Simulation summary

Within DFT (PBEsol), Al₄PAsSb₂ (Amm2) is found to have a vt (polycrystal) of 3.023 km s⁻¹ and an elastic Debye temperature θD of 341.5 K.
GaAlInP₂As (C2) was studied in HSE06 hybrid DFT, where its vt (polycrystal) equals 3.214 km s⁻¹ and its elastic Debye temperature θD equals 374.6 K.
Within PET-OMAD-S (machine-learned potential), OsWMoTe₄ (P1̄) is found to have a vt (polycrystal) of 1.546 km s⁻¹ and an elastic Debye temperature θD of 176.2 K.
Mn3Fe3Sn2 (Pm) was studied in PET-OMat-S (machine-learned potential), where its vt (polycrystal) equals 2.795 km s⁻¹ and its elastic Debye temperature θD equals 377.2 K.
Si₁₁Ge (C2) was studied in Tersoff (force field), where its vt (polycrystal) equals 3.295 km s⁻¹ and its elastic Debye temperature θD equals 406.5 K.
BiCo₂O₆ (P3̄1m) was studied in DFT (PBEsol), where its vt (polycrystal) equals 3.245 km s⁻¹ and its elastic Debye temperature θD equals 487.7 K.
Within r2SCAN meta-GGA, ZrTi₂CrN₄ (R3m) is found to have a vt (polycrystal) of 5.389 km s⁻¹ and an elastic Debye temperature θD of 825.3 K.
Y2Ag2Te3S (Cm) was studied in PET-OMat-S (machine-learned potential), where its vt (polycrystal) equals 1.868 km s⁻¹ and its elastic Debye temperature θD equals 204.9 K.